Simulation summary

Q: What does r2SCAN+rVV10 give for the reaction Si-C + H2O → Si-OH + H-C of one molecule with one Si-C bond in amorphous SiCN:H dielectric whose H atomic fraction is 21% (represented by Si₄₆N₃₂C₂₆H₂₈) (at one 1.92 Å bond picked for a low transition state, with the attacked Si bonded to 2 N and 2 C, and the leaving C to 1 H and 3 Si at angles of 84°, 111° and 113° to the bond, at the transition state) (remark: the glass is a bond-switching model; other bonds change too; the highest of 2 saddles; a higher saddle may lie on the way)?
A: The separation between the Si under attack and the departing C is 2.59 Å, the interatomic distance from the attacked Si center to the O of the reacting molecule is 1.68 Å, the distance between the O of the molecule and the transferred H is 1.02 Å and the distance d(C–H) between the leaving and transferred atoms is 2.72 Å.